optB88-vdW//rev-vdW-DF2 gives the reaction WBr5(g) + 5/2 H2(g) → W(s) + 5 HBr(g) (remark: this method missed its lab check, putting depositions too far uphill) an electronic reaction energy ΔEr of 1.30 eV, a ΔrG at 200 °C, pi = 1 bar for every gas of 0.18 eV, a ΔrG at 300 °C, pi = 1 bar for every gas of -0.04 eV and a ΔrG at 400 °C, pi = 1 bar for every gas of -0.25 eV.
RPBE//r²SCAN+rVV10 predicts that the ligand transfer F* + MoO2Cl2 → Cl* + MoO2FCl, which hands Cl to a top La atom (originally bonded to 9 F) on LaF3(0001) (1.33 nm² cell) (remark: r2SCAN+rVV10 missed its lab check on barriers; a higher saddle may lie on the way; a lower path may exist; a more strongly bound state lies off this path; other bonds change too) has an overall barrier including desorption (largest rise from any state to a later one) of 0.35 eV.
ωB97M-V/SMD//B3LYP-D4 predicts that the aqueous cleavage of the Si-P bond of SiH2(OH)-PH2 (a cluster model of phosphorus-doped silicon) by water (helped by NH3) (3 further explicit waters, etchant at 1 mol/L, associative path) (remark: this method missed its lab check) has a relative Gibbs energy of the post-reaction complex (25 °C, separated reactants as zero) of -56.0 kJ/mol.
r²SCAN ΔSCF on r²SCAN+rVV10 geometries gives an O atom (in a molecule with no bond to the surface; bonded to S; accepting 2 H bonds from O) of intact adsorbed MeSO3H on α-cristobalite SiO₂(101) slab with single (Q3) silanols at a coverage of 4.9 nm⁻² (coverage = 0.61/nm2) (remark: not checked against measurements) a core-level O 1s binding-energy shift (relative to O bonded to S in gaseous MeSO3H, 1.43 Å from its heavy neighbour) of -0.50 eV, an initial-state part of the O 1s shift (relative to O bonded to S in gaseous MeSO3H, 1.43 Å from its heavy neighbour) of 0.45 eV and a final-state (screening) part of the O 1s shift (relative to O bonded to S in gaseous MeSO3H, 1.43 Å from its heavy neighbour) of -0.95 eV.
r²SCAN+rVV10 gives a (100) slab in vacuum with 6 cation layers cleaved from bulk α-PbO₂-type TiO₂ (space group Pbcn) (top and bottom surfaces each with 1 H₂O added per 27 Å², Miller indices of the 4.5 × 5.5 × 4.9 Å cell) (remark: not checked against measurements; sensitive to the arrangement of H) a vacuum-level difference ΔE_vac between the two sides (absolute value) of 0.00 eV and an ionization energy shift with respect to the bare film (referenced to the bulk band edge, average of both faces) of -0.75 eV.
HSE06 ΔSCF on r²SCAN geometries gives an O atom (of a hydroxyl; neighbours Zn at 2.01 Å (which has 4 O), Ga at 2.03 Å (5 O), Zn at 2.12 Å (4 O); H at 0.992 Å; 0.99 Å from the defect) at interstitial H (charge +1; as a hydroxyl; nearest metals Ga at 2.4 Å, Zn at 2.4 Å, Zn at 2.6 Å, In at 2.6 Å and In at 2.7 Å) in amorphous In-Ga-Zn oxide (In:Ga:Zn = 3:2:1) (remark: a learned potential made the glass; without the cell's charged background, about 0.2 eV higher per unit of positive charge) an EB(O 1s) − ⟨EB(O 1s, defect-free film)⟩ of 0.87 eV.
LAK on r²SCAN geometries gives a Zn atom (bonded to 4 O; 3.82 Å from the defect) at an O vacancy (charge 0; the missing O was bonded to 1 In and 3 Zn; nearest metals Zn at 1.8 Å, Zn at 1.9 Å, In at 2.2 Å, Zn at 2.8 Å and Zn at 3.4 Å) in In-Zn-O in the amorphous phase (In:Zn at. ratio 1:3) (remark: such values missed their lab check; a learned potential made the glass) a ⁶⁷Zn NMR quadrupolar coupling parameter C_Q of 22.2 MHz.
rev-vdW-DF2 predicts that Ir(C2H4)2Cp adsorbed on Ir(111) precovered with 5.6 NH per nm² (slab area 1.61 × 10⁻¹⁴ cm² per cell) (remark: the search may have missed a lower arrangement of the layer) has a d_max(Ir-C) within the adsorbate of 2.31 Å and a largest C-C bond length inside the adsorbate of 1.44 Å.
DD-r²SCAN predicts that a defect pair of a single vacancy and a substitutional P atom in Ge (most stable geometry for each charge state) has a ΔV_rel (q = -2, EF = EV) of -19.9 Å³, a relaxation volume (charge state -2, electron reservoir at the CBM) of -35.3 Å³, a (dE_f/dε_∥)_min over orientations, (001) biaxial strain, tension positive, q = -2, EF = E_VBM of 98 meV/%, a largest (most positive) strain derivative of the formation energy among defect orientations, (001) biaxial tension, charge state -2, Fermi level at the valence band maximum of 162 meV/%, a minimum ∂E_form/∂ε over orientations, uniaxial tension along [110] with lateral relaxation, charge state -2, Fermi level at Ev of 19 meV/% and a maximum strain derivative of the defect formation energy over orientations, uniaxial tension along [110], charge state -2, Fermi level at the VBM of 140 meV/%.
ωB97M-V/SMD//B3LYP-D4 with no outer waters gives the aqueous conversion of [Ge(C2O4)(H2O)] (distorted trigonal pyramidal, singlet, ligand bound by 2 carboxyl O) to [Ge(C2O4)(H2O)2] (seesaw, singlet, ligand bound by 2 carboxyl O) (balanced by liquid water; ligand, in any protonation state: oxalate) (remark: not checked against measurements) a ΔG⦵ at 25 °C of 7.0 kJ/mol.
PBEsol on HSE06 geometries gives interstitial Co in α-Al₂O₃ (R3̄c) (charge 0, spin 1/2, about C1 symmetry, nucleus: Co with 4 O at 1.91 to 2.24 Å and 1 Al at 2.07 Å, part of the defect and with the most spin) (remark: not checked against measurements; this charge is never the stable one) a quadrupolar coupling constant CQ of ⁵⁹Co of -128 MHz.
PBEsol on HSE06 geometries predicts that a Rh atom occupying a Ga lattice site in GaN (charge +1, spin 1/2, about C1 symmetry, nucleus: Ga with 4 N at 1.93 to 1.99 Å, 3.24 Å from the atom with the most spin) (remark: the isotropic part lacks core polarization) has an isotropic hyperfine parameter a(⁶⁹Ga) of 37.8 MHz and a dipolar hyperfine coupling T(⁶⁹Ga) (A∥ = A_iso + 2T) of 2.41 MHz.
HSE06 on r²SCAN geometries predicts that an O atom (bonded to 3 Ga; 3.14 Å from the defect) at an O vacancy holding one H (charge -1; as H on metal; the missing O was bonded to 1 In and 2 Ga; nearest metals Ga at 1.7 Å, In at 1.9 Å, Ga at 2.1 Å, Ga at 3.1 Å and Ga at 3.6 Å) in amorphous In-Ga oxide (In:Ga = 1:5) (remark: such values missed their lab check; a learned potential made the glass; metals trap two of the electrons, and in HSE06 such forms are almost never as stable as charge +1) has a NQCC C_Q for ¹⁷O of 5.61 MHz.
r²SCAN+rVV10 gives a short-circuited Pt(001)/BaTiO₃(001)/Pt(001) capacitor with a tetragonal P4mm film (17 cation planes thick, ending in TiO2, fcc Pt strained to fit the film, abrupt single-domain model, with Nb in place of all the outermost cations at its top interface, polarized toward the top interface, reached by spontaneous reversal from the opposite polarity) (remark: not checked against measurements; carriers spilled into the film in r2SCAN+rVV10, so barriers and fields reflect a pinned band edge, not the interface in the reference capacitor) a shift of the top interface's electron barrier from the stoichiometric interface's (with the stoichiometric capacitor polarized the opposite way) of 0.39 eV.
rev-vdW-DF2 gives H₂ adsorbed on the Mo(321) surface with 2.4 preadsorbed Cp ligands per nm² (slab area 1.67 × 10⁻¹⁴ cm² per cell) (remark: the layer has a lower arrangement that the search missed) a minimum adsorbate–surface H–Mo distance of 1.89 Å and a d_H–H of the adsorbed species of 0.90 Å.
TASK gives interstitial H near the interface of SiO2 on relaxed Si0.75Ge0.25(001) (5.8 Å inside a-SiO₂ from interface 2, coordinated by 1 O (q = +1) or 1 Si (q = -1)) (remark: one site in one model; its depth differs with its charge; the same calculation in HSE06 missed its lab check) a thermodynamic charge transition level ε(+1/-1) referenced to the Si₀.₇₅Ge₀.₂₅ valence band maximum of 0.11 eV.